Calculated properties

PBE0@PBE gives a sheet of tetragonal CdPb₃O₄ (P4mm) (2 layers) (remark: doubtful) an electron affinity of 2.12 eV.

HSE06@PBE predicts that a (112̄0) slab of trigonal Ga₂AlSb₃ (P3m1) (8.8 Å film) has an IP of 4.95 eV.

PBEsol predicts that a (112̄0) slab of AlB2-type TiB₂ (P6/mmm) (6.0 Å film) has a surface energy per unit area of 4.39 J/m².

PBE gives tetragonal Pb₂ZrTiO₆ (P4mm) a unit cell dimension a of 5.673 Å and a cell length c of 4.433 Å.